formula	symmetry	system	method	calculated band gap E_g [eV]	lab value
Fe7Al	I4/mmm	+3.6% biaxial strain in the (001) plane, other dimensions held	hybrid DFT (HSE06)	0.00	-
YMn₂PbSi	No. 107	at the lattice parameters of YMn₂GeSi	DFT (PBEsol)	0.00	-
RhAu₃Cu₄	No. 139	-	hybrid DFT (HSE06)	0.00	-
CaSnS₃	No. 63	-	hybrid DFT (HSE06)	1.39	CaSnS3 (orthorhombic, Pnma): band gap 1.72 eV (film)
K2VCl3F	Immm	spins alternating (110) planes	HSE12s	4.59	-
Au7AgCoSn3	Imm2	-	optB88-vdW	0.00	-
NiAgCu₆	No. 25	biaxial ε_∥ = -1%, (010) plane	hybrid DFT (HSE06)	0.00	-
LaCuPb	No. 186	at the lattice parameters of DyCuPb	hybrid DFT (HSE06)	0.00	-